DFT results

crystal & space group & theory & remark & result \\
\hline
In2Al2P3Sb & Amm2, orthorhombic & r2SCAN meta-GGA & - & directionally averaged hole effective mass (harmonic mean) 0.225 m0 \\
Be2CdZnO4 & P3m1, trigonal & DFT (PBEsol) & doubtful & directionally averaged hole effective mass (harmonic mean) 0.751 m0 \\
MgHfIrTl & F-43m, cubic & DFT (PBEsol) & - & directionally averaged hole effective mass (harmonic mean) 0.471 m0; shear modulus (VRH average) 30.77 GPa; Young's modulus E in the Hill approximation 86.16 GPa; C11 150.1 GPa; C12 140.2 GPa \\
Sr3GeO & Imma, orthorhombic & r2SCAN+D3(BJ) & - & directionally averaged hole effective mass (harmonic mean) 0.126 m0 \\
In2SrCl2Br2 & C2/m, monoclinic & rVV10 & doubtful & directionally averaged hole effective mass (harmonic mean) 1.065 m0 \\
Pb5SSe2Te2 & I4mm, tetragonal & DFT (PBEsol) & - & directionally averaged hole effective mass (harmonic mean) 0.160 m0 \\
NaLiSe & P42/mmc, tetragonal & TPSS & - & directionally averaged hole effective mass (harmonic mean) 0.725 m0 \\
Mg4ZnSe5 & I4/m, tetragonal & DFT (PBEsol) & doubtful & directionally averaged hole effective mass (harmonic mean) 0.565 m0 \\
BaSr2V2O8 & R3m & r2SCAN meta-GGA & - & directionally averaged hole effective mass (harmonic mean) 2.373 m0; maximum zone-centre phonon frequency ω_max of the modelled cell 912.5 cm⁻¹ \\
Ca2H2O2ClBr & P3m1, trigonal & OFR2 & - & directionally averaged hole effective mass (harmonic mean) 1.100 m0 \\
PbTi2SnO6 & R3m, rhombohedral & r2SCAN meta-GGA & - & directionally averaged hole effective mass (harmonic mean) 0.697 m0 \\
SnHfGe2O7 & C2, monoclinic & r2SCAN+D3(BJ)-ATM & - & directionally averaged hole effective mass (harmonic mean) 1.962 m0 \\
Ba2PbS3 & P-3m1, trigonal & HSE06 hybrid DFT & doubtful & directionally averaged hole effective mass (harmonic mean) 0.543 m0 \\
Ge2BO3Br & P321, trigonal & optB88-vdW & - & directionally averaged hole effective mass (harmonic mean) 1.208 m0 \\
Rb3Sc2AlSb3H3 & R3, rhombohedral & r2SCAN+D3(BJ)-ATM & doubtful & directionally averaged hole effective mass (harmonic mean) 3.256 m0 \\
CsYRuH6 & F-43m, cubic & N12 & doubtful & directionally averaged hole effective mass (harmonic mean) 3.490 m0 \\